crystal, symmetry, case, functional, remark, result
monoclinic TiSi2C3, "Cm, No. 8", "Si-site Al (AlSi) (site 1 of 4), 1 in 16", DFT (PBEsol), doubtful: the cell isn't fully relaxed, net spin moment of the cell 0.999 μB; largest spin moment on one atom 0.162 μB
tetragonal Co4Pt5, "I4/mmm, No. 139", "Pt-site Ga (GaPt) (next to 8 Co and 4 Pt), 1 in 15", DFT (PBEsol), doubtful, substitution energy -1.19 eV
tetragonal U2Fe2Sn, "P4/mbm, No. 127", "Sn-site In (InSn), 25% In", r²SCAN+SOC, "doubtful: the average over energy may be far from the value at the Fermi level itself, and can even change the other way", density of states within about 0.4 eV of the Fermi level 1.359 states/eV per atom
monoclinic ordered CoPTe0.75Se0.25, "Pc, No. 7", -, DFT (PBEsol), -, bulk modulus 138 GPa
tetragonal TiGeO4, "I41md, No. 109", "neutral Ge vacancy (VGe), 48-atom cell, from the pure elements", DFT (r2SCAN), -, formation energy 11.21 eV
monoclinic NbMo2Al8, "C2/m, No. 12", -, DFT (PBEsol), -, lowest optical phonon at the zone centre (negative if imaginary) 124.1 cm⁻¹
rhombohedral MgHf2C(11-20), "R-3m, No. 166", 9.8 Å film, DFT (LDA), doubtful: it includes the strain energy of another functional's geometry, surface energy 2.29 J/m2
tetragonal ZnAlInSiN4, "I-4, No. 82", -, DFT (LDA), -, calculated band gap 2.39 eV
FeB-type TiSi, Pnma, "Ag substituting for Ti, 1 in 16", DFT (r2SCAN), -, substitution energy 3.53 eV
cubic perovskite BaMoO3, Pm-3m, -, PBEsol+DMFT, -, largest lasting moment of a d shell in the paramagnet 0.477 μB; largest instantaneous moment of a d shell 1.791 μB
trigonal RhCo(10-10), "P-3m1, No. 164", 11.3 Å film, DFT (r2SCAN), -, work function 4.64 eV
rhombohedral ordered Rb2S0.5Se0.5, "R-3m, No. 166", "Rb-site Ba (BaRb) (10-fold site), 1 in 16", hybrid DFT (HSE06), doubtful, net spin moment of the cell 1 μB
Pt2Ni3Al5, P4/mmm, -, DFT (r2SCAN), -, density of states within about 0.4 eV of the Fermi level 0.386 states/eV per atom
PbGeN6Br2, Pm, -, DFT (PBEsol), -, mean distance from Pb to its 5 nearest neighbours 2.726 Å; mean distance from Ge to its 5 nearest neighbours 2.636 Å
orthorhombic YTaN2O(110), "Pnma, No. 62", 9.2 Å film, hybrid DFT (HSE06), -, mean distance to the nearest neighbour 1.982 Å; distance between the film's outermost nuclei 9.048 Å; shortest distance between two atoms 1.865 Å
monoclinic Ca2Ta2O7, "C2/m, No. 12", -, r²SCANh, -, calculated widest gap near the Fermi level 6.066 eV; calculated gap between filled and empty levels 6.066 eV
Cu2ZnGeTe4, I-4, "Ti substituting for Cu (site 2 of 2), 1 in 8", r²SCAN+rVV10, -, calculated gap between filled and empty levels 0.000 eV
monoclinic ScInLa2Se6, "Pm, No. 6", -, rev-vdW-DF2, doubtful: it includes the strain energy of another functional's geometry, energy of mixing from ScLaSe3 and InLaSe3 in the P21/m structure 23.92 meV/atom
monoclinic ordered Hg0.2Zn0.8Se0.2Te0.8(010), "Cm, No. 8", 8.6 Å film, PBEsol+D3(BJ), -, ionization potential 5.28 eV
monoclinic Pd6AuSb2(010), "C2/m, No. 12", 6.2 Å film, rev-vdW-DF2, -, work function 4.95 eV
trigonal Ca2Cu3(11-20), "P-3m1, No. 164", 8.2 Å film, DFT (PBEsol), -, calculated band gap 0.00 eV
tetragonal Rh3Cu, "I4/mmm, No. 139", "neutral Rh vacancy (VRh) (site 1 of 2), 32-atom cell", hybrid DFT (HSE06), -, density of states within about 0.4 eV of the Fermi level 0.799 states/eV per atom
orthorhombic AuGa, "Pnma, No. 62", "Au-site Pt (PtAu), 1 in 16", SOGGA11, -, density of states within about 0.4 eV of the Fermi level 0.249 states/eV per atom
RuPt2CuAl2, P-4m2, "neutral Cu vacancy, 24-atom cell, from the pure elements", hybrid DFT (HSE06), doubtful: it includes the strain energy of another functional's geometry, formation energy 1.20 eV
trigonal Mg6Pt2Ag, "P-3m1, No. 164", -, SevenNet-0 (machine-learned potential), -, elastic constant C44 11.60 GPa; Poisson's ratio (Hill average) 0.429; longitudinal speed of sound in a polycrystal 3.669 km/s; transverse speed of sound in a polycrystal 1.291 km/s; elastic Debye temperature 167.2 K
orthorhombic ordered CdS0.25Se0.75, "Amm2, No. 38", -, hybrid DFT (HSE06), -, calculated widest gap near the Fermi level 1.575 eV; calculated gap between filled and empty levels 1.575 eV
ZrIBr2, Amm2, "Te substituting for I, 1 in 8", PET-OMAD-S+D3(BJ) (machine-learned potential), -, substitution energy 0.98 eV
orthorhombic Sc2Co2Zn(100), "Immm, No. 71", 7.9 Å film, DFT (PBEsol), -, calculated band gap 0.00 eV
trigonal NaHgBiF6, "P3, No. 143", "neutral F interstitial (F_i), 27-atom cell", TASK, doubtful, calculated widest gap near the Fermi level 3.178 eV
tetragonal Zr3Fe, "P4/mmm, No. 123", -, DFT (r2SCAN), -, density of states within about 0.2 eV of the Fermi level 0.959 states/eV per atom; mean Fermi velocity 3.483 10⁵ m/s; spin polarisation near the Fermi level -5.55 %; largest spin moment on one atom 1.521 μB
NbTi2Te6, C2/m, "sheet, 2 layers", DFT (LDA), -, calculated band gap 0.00 eV
monoclinic MnCO3, "P2/c, No. 13", -, hybrid DFT (HSE06), not the ground state, shortest distance between two atoms 1.277 Å